First-principles data

An In atom (bonded to 6 O; 3.57 Å from the defect) at interstitial H (charge -1; as H on metal; nearest metals Zn at 1.6 Å, Zn at 1.7 Å, Zn at 3.0 Å, Ga at 3.1 Å and Zn at 3.2 Å) in non-crystalline InGaZnO4 was studied in r2SCAN (remark: such values missed their lab check, which had only other elements; a learned potential made the glass; usually not the lowest form at this charge), where its C_Q(¹¹⁵In) equals -160 MHz and its quadrupole asymmetry parameter η equals 0.27. An In atom (bonded to 5 O; 3.94 Å from the defect) at interstitial H (charge -1; as a hydroxyl; nearest metals In at 2.5 Å, In at 2.5 Å, In at 2.6 Å, In at 2.8 Å and In at 2.8 Å) in non-crystalline In2O3 was studied in r2SCAN (remark: such values missed their lab check, which had only other elements; a learned potential made the glass; it may ionize in a larger cell; metals trap two of the electrons, and in HSE06 such forms are almost never as stable as charge +1; includes a lasting rearrangement of the glass), where its C_Q(¹¹⁵In) equals -138 MHz and its quadrupole asymmetry parameter η equals 0.57. An In atom (bonded to 5 O; 3.56 Å from the defect) at interstitial H (charge -1; as H on metal; nearest metals In at 1.8 Å, In at 2.1 Å, Ga at 2.9 Å, In at 3.6 Å and In at 3.7 Å) in amorphous multicomponent oxide with In, Ga and Zn cations in a mole ratio of 10:1:1 was studied in r2SCAN (remark: such values missed their lab check, which had only other elements; a learned potential made the glass; usually not the lowest form at this charge), where its C_Q(¹¹⁵In) equals 249 MHz and its quadrupole asymmetry parameter η equals 0.57. An In atom (bonded to 6 O; 3.70 Å from the defect) at an O vacancy (charge +2; the missing O was bonded to 2 In, 1 Ga and 1 Zn; nearest metals Zn at 2.1 Å, In at 2.5 Å, In at 2.5 Å, Ga at 2.7 Å and In at 3.5 Å) in amorphous multicomponent oxide with In, Ga and Zn cations in a mole ratio of 3:1:1 was studied in HSE06 on r2SCAN geometries (remark: such values missed their lab check, which had only other elements; a learned potential made the glass; includes a lasting rearrangement of the glass), where its C_Q(¹¹⁵In) equals -169 MHz.